We ran r2SCAN on Ta₂NbGa (No. 123) and found that its mean interband ε2 from 800 to 2500 nm is 39.

When La₄Ni₃C₅ (No. 12) is calculated with r2SCAN, the elastic constant (C46) is -5.9 GPa.

When RuPt₆Zn (No. 123) is calculated with r2SCAN, the absorption of a small sphere in water (400 to 700 nm) is 10 μm²/μm³ and the absorption of a small sphere in water (700 to 1350 nm) is 3.0 μm²/μm³.

We ran r2SCAN+U on Tl2CoF6 (C2/m) and found that its field gradient Vzz (Tl) is -12.2 ×10²¹ V/m², its field gradient's asymmetry (Tl) is 0.76, its field gradient Vzz (Co) is 14.3 ×10²¹ V/m², its field gradient's asymmetry (Co) is 0.04, its quadrupole coupling size (Co) is 145 MHz and its highest NQR line (Co) is 31.1 MHz.

We ran r2SCAN on SrNiSn₂Ge (No. 107) (remark: metallic, and in good metals electrons carry most of the heat) and found that its electronic thermal conductivity by Wiedemann Franz at 300 K is 31 W/(m K), its bulk over shear modulus is 1.90, its longitudinal sound speed is 4.22 km/s, its transverse sound speed is 2.35 km/s, its mean sound speed is 2.61 km/s, its Debye temperature is 275 K and its minimum lattice thermal conductivity is 0.62 W/(m K).

We ran r2SCAN+rVV10 on C₁₈H₁₁N₃O₂ (No. 1) and found that its hole mass (at 9° from [1−10]) is 1.7 m_e, its hole mass (at 10° from [110]) is 8.9 m_e and its hole mass (normal to the ab plane) is 42 m_e.

When TaV₅W₆ (No. 71) is calculated with r2SCAN, the formation energy is -0.06 eV/atom.

We ran r2SCAN on Y₄IrInGe₄ (No. 12) and found that its states at Fermi level with spin-orbit coupling is 0.27 per eV per atom.